Simulation summary

When a N dopant on a S site (NS) in ordered GeSe₀.₂₅S₀.₇₅ in P1̄, no. 2 (an ordered alloy, on the 2i site with 3 Ge neighbours at a mean 2.44 Å) is calculated with r2SCAN+rVV10, the unpaired electron count at charge 0 is 1 and the unpaired electron count at charge -1 is 0.0.
We ran r2SCAN ΔSCF on r2SCAN+rVV10 geometries on an F atom (in F4Mo; bonded to Mo; F-Mo 1.82 Å) of reacted MoF6 (split into F3Mo (on N) and 3 × F (on Si)) on beta-Si₃N₄ (0001) (clean surface) (coverage 0.67 per nm²) (remark: not checked against measurements; the surface is metastable, as it has a lower form; other products may be lower; less sure, as electrons probably drifted into a level that the hole pulls down) and found that its F 1s binding energy shift relative to F bonded to Mo in gas-phase MoF₆ is -1.28 eV and its F 1s core-level shift minus its initial-state part, relative to F bonded to Mo in gas-phase MoF₆ is -1.70 eV.
We ran r2SCAN on an In atom (bonded to 4 O and 2 H; to 5 O without the defect; 1.85 Å from the defect) at an O vacancy holding two H (charge 0; as two H on metals; the missing O was bonded to 3 In and 1 Zn; nearest metals In at 2.0 Å, In at 2.1 Å, In at 2.4 Å, Zn at 2.7 Å and In at 3.3 Å) in amorphous indium zinc oxide with an atomic In:Zn ratio of 2:1 (remark: such values missed their lab check, which had only other elements; a learned potential made the glass) and found that its ¹¹⁵In NQCC (C_Q) is 108 MHz and its quadrupolar asymmetry parameter ηQ is 0.18.
We ran HSE06 on a Sn dopant on an In site adjacent to a W dopant on an In site (SnIn–WIn) in ZnGaInO₄ in P2/m, no. 10 (with its cations ordered, on the In site with 6 O neighbours at a mean 2.19 Å and the In site with 6 O neighbours at a mean 2.19 Å, net spin 1 μB at charge +3 and 2 μB at charge +2, in a metastable form at charge +2) (remark: the pair isn't bound at some charges; from an extrapolated curve; such values missed their lab check) and found that its energy released on relaxing charge state +2 from the equilibrium geometry of charge state +3 to its own is 0.99 eV and its Huang–Rhys factor on the q = +2 potential energy surface, starting from the q = +3 structure is 22.
We ran r2SCAN with semicore states on an O atom (bonded to 3 Ga at 1.80 to 2.01 Å) in amorphous indium gallium oxide with an atomic In:Ga ratio of 1:5 (defect-free, quenched sample 5) (remark: such values missed their lab check; a learned potential made the glass) and found that its ¹⁷O quadrupole coupling constant (C_Q) is 5.47 MHz.
When a single Ni adatom at a B step (with a triangular microfacet) of Hf(0001) is calculated with RPBE (remark: the same calculation in r2SCAN+rVV10 missed its lab check on metal adatoms; the program warned about an electronic state), the atomic adsorption energy at the ascending step edge, relative to the free atom (negative if bound) is -4.921 eV.
When a Mg dopant on a Hf site adjacent to a Ti dopant on a Hf site (MgHf–TiHf) in polar orthorhombic HfO₂ in Pca2₁, no. 29 (charge -1, spin 1/2, about C1 symmetry, nucleus: Hf with 7 O at 2.03 to 2.27 Å, 2.24 Å from the atom with the most spin) is calculated with DD-PBE0 on HSE06 geometries (remark: this charge is never the stable one; the electron may be partly the host's own), the net unpaired spin inside the atomic Voronoi polyhedron is -0.011 electrons.
We ran r2SCAN on HSE06 geometries on a N dopant on an O site adjacent to an Y dopant on a Ti site (NO–YTi) in anatase (TiO₂) (charge +1, spin 1/2, about Cs symmetry) and found that its total spin-up minus spin-down population of the N atoms is 0.67 electrons, its total spin-up minus spin-down population of the O atoms is 0.35 electrons, its total spin-up minus spin-down population of the Ti atoms is -0.03 electrons and its total spin-up minus spin-down population of the Y atoms is 0.00 electrons.